Calculated properties

Formula; Space group; Theory; Result
orthorhombic RhPd14Pt; Amm2; DFT (r2SCAN); "Rh-site μ_spin magnitude (incl. SOC) 1.32 μ_B; Pd-site μ_spin magnitude (incl. SOC) 0.42 μ_B; Pt-site μ_spin magnitude (incl. SOC) 0.49 μ_B; net μ_spin (SOC) 7.36 μB per formula unit"
rhombohedral Rb2CdU3S8; R3m; r²SCAN+rVV10; "U-site μ_spin magnitude (incl. SOC) 1.78 μ_B; net μ_spin (SOC) 5.67 μB per formula unit"
monoclinic BiMgCrO5; P2_1/c; r²SCAN+U; "Cr-site μ_spin magnitude (incl. SOC) 0.79 μ_B; net μ_spin (SOC) 0.99 μB per formula unit"
orthorhombic Hf5NbMn6; Immm; DFT (r2SCAN); "Nb-site μ_spin magnitude (incl. SOC) 1.00 μ_B; net μ_spin (SOC) 14.85 μB per formula unit"